Computed values

- monoclinic KHC<sub>5</sub>O<sub>4</sub>S<sub>2</sub> [P2<sub>1</sub>/c]: r²SCAN+rVV10 average volume per atom 14.7 Å³/atom
- Sr2BiS4 [Pbam]: r²SCAN+rVV10 average volume per atom 26.3 Å³/atom
- tetragonal La<sub>5</sub>SnSe<sub>4</sub> [I4/m]: r²SCAN+rVV10 average volume per atom 29.6 Å³/atom
- tetragonal ZrTiAg [I4mm]: DFT-r2SCAN average volume per atom 19.1 Å³/atom